DFT results

substitutional C on one Al site 1.1 Å below the Al-terminated Al3Ta(110) surface, C does not stay on-site when relaxed
functional: rev-vdW-DF2
vertical offset of C above the highest atoms of the clean substrate: -2.50 angstrom
distance of C from the ideal lattice position: 1.98 angstrom
d_min(C–Al): 2.05 angstrom
d_min(C–Ta): 2.06 angstrom
net charge on carbon (Bader partitioning): -2.36 e
maximum displacement of the host atoms: 0.41 angstrom

gaseous MoH2, name: molybdenum dihydride
functional: ωB97M-V//ωB97X-D3(BJ)
Mo 5s character of the excess-electron orbital in the relaxed anion: 51 %
Mo 4d character of the excess-electron orbital in the relaxed anion: 47 %
RMS radius of the excess-electron orbital in the relaxed anion: 1.8 angstrom

ZB AlN containing 16.7% lutetium (cation basis), unstressed, disorder represented by a single Al40Lu8N48 quasirandom cell
functional: HSE06 on r2SCAN+rVV10 geometries
remark: this method missed its lab check
theoretical band gap (counting any defect levels): 4.20 eV

amorphous 1:3:2 indium-gallium-zinc oxide, O atom (bonded to 1 In and 2 Ga; 2.60 Å from the defect) at interstitial H (charge -1; as H on metal; nearest metals In at 1.7 Å, Zn at 1.9 Å, Ga at 2.3 Å, Ga at 2.9 Å and In at 3.3 Å)
functional: HSE06 on r2SCAN geometries
remark: such values missed their lab check; a learned potential made the glass; usually not the lowest form at this charge
nuclear quadrupole coupling constant C_Q of ¹⁷O: 5.80 MHz